DFT results

[HSE06] β-silicon nitride, Hf on the Si site neighboring Mg on the Si site, charge -1, spin 1/2, about Cs symmetry, nucleus: N with 3 Si at 1.72 to 1.74 Å, 2.73 Å from the atom with the most spin, mean of 2 alike: smallest-magnitude principal value of the ¹⁴N hyperfine tensor = 0.48 MHz, nitrogen-14 hyperfine interaction tensor eigenvalue with the middle absolute value = 0.51 MHz, A(¹⁴N) principal value (largest in magnitude) = 4.36 MHz, part of the ¹⁴N hyperfine constant a_iso due to core-electron spin polarization = -1.06 MHz
[r2SCAN] AlN (P63mc), Sn on Al's site at the threading screw (c-type) dislocation, Burgers vector [0001], line along [0001], lowest core structure found, one defect per 10.0 Å of line (remark: this method missed its lab check in Si): defect–dislocation interaction energy at defect charge q = +1, with attraction counted as positive = 1.61 eV, defect–dislocation interaction energy at defect charge q = 0, with attraction counted as positive = 3.32 eV, defect–dislocation interaction energy at defect charge q = -1, with attraction counted as positive = 4.71 eV
[ωB97M-V//ωB97X-D3(BJ)] vapor-phase ligand metathesis of RuHCl(CO)₃ with BH₃ giving RuH₂(CO)₃ and BH₂Cl (remark: not checked against measurements): ΔH of reaction at 298 K = -7.6 kJ/mol, reaction free energy ΔG at 100 °C and 1 bar = -13.7 kJ/mol, reaction free energy ΔG at 200 °C and 1 bar = -15.6 kJ/mol, reaction free energy ΔG at 300 °C and 1 bar = -17.5 kJ/mol, reaction free energy ΔG at 400 °C and 1 bar = -19.5 kJ/mol
[PBEsol on HSE06 geometries] zinc-blende GaP (F-43m), Pt on Ga's site, charge +1, spin 1, about Cs symmetry, nucleus: Ga with 4 P at 2.35 to 2.38 Å, 3.9 Å from the atom with the most spin (remark: the ground state is unsure): spin-up minus spin-down electron count in the atom's Voronoi cell = 0.027 electrons
[r²SCAN-D4//ωB97X-D3(BJ)] vapor-phase oxidative addition (OA) step IrCl(CO)₃ + SiH₂Cl₂ → Ir(SiH₂Cl)Cl₂(CO)₃ (remark: the same calculation in ωB97M-V missed its lab check on activation energies): ΔH‡(298 K) relative to separated reactants on the singlet surface = 94.2 kJ/mol
[PBEsol on r²SCAN+rVV10 geometries] a free-standing (001) film of 6 cation layers cut from polar orthorhombic (Pca21) Hf0.5Zr0.5O2, polar axis c, Hf and Zr in alternate planes, with 1 × (O added as a peroxide) on each face per 26 Å² cell, faces named by its polarization as cut (remark: not checked against measurements; the film left that phase as it relaxed, and what it became depends on the search; rough, as the bare film leaves this phase): E_ads per O bound as peroxide (vs. bare film + O₂, negative if favorable) = -0.006 eV
[DD-PBE0 on HSE06 geometries] monoclinic zirconium dioxide (P2₁/c, no. 14), Cl on the O site neighboring Sr on the Zr site, charge -2, spin 1/2, on the O site with 3 Zr at a mean 2.09 Å, about C1 symmetry, nucleus: O with 4 Zr at 2.13 to 2.23 Å, 2.15 Å from the atom with the most spin: isotropic part of the ¹⁷O hyperfine tensor = 0.07 MHz, axial component of the ¹⁷O hyperfine tensor, (A∥ − A_iso)/2 = -2.93 MHz, ¹⁷O quadrupolar coupling constant CQ = -1.05 MHz, spin-up minus spin-down electron count in the atom's Voronoi cell = 0.040 electrons
[r2SCAN] amorphous In-Ga oxide (In:Ga = 1:5), O atom (bonded to 1 In and 2 Ga; 1.66 Å from the defect) at an O vacancy (charge +2; the missing O was bonded to 3 Ga; nearest metals Ga at 1.4 Å, Ga at 2.2 Å, Ga at 2.4 Å, Ga at 3.4 Å and Ga at 3.5 Å) (remark: such values missed their lab check; a learned potential made the glass; the structure isn't a minimum in HSE06; includes a lasting rearrangement of the glass): electric quadrupole coupling constant C_Q of the O-17 nucleus = 6.42 MHz, asymmetry ηQ of the quadrupole coupling tensor = 0.12